DFT results

gaseous SF3Br⁻, doublet, anion of: bromotrifluorosulfur by ωB97X-D3(BJ) => zero-point energy EZP 0.209 eV, min. harmonic vib. freq. 92 1/cm, highest harmonic frequency 804 1/cm
gaseous TeH(tBu)⁻, doublet, in loosely held pieces, anion of: (tert-butyl)hydridotellurium by ωB97X-D3(BJ) => zero-point energy EZP 3.351 eV